Computed values

Calculations on AlInP2 (Cm, No. 8) (element: P) with r2SCAN, initial state alone yield a site-averaged P 2p3/2 BE (initial-state approximation) of 127.01 eV and a maximum P 2p3/2 BE difference between sites (initial-state estimate) of 0.11 eV.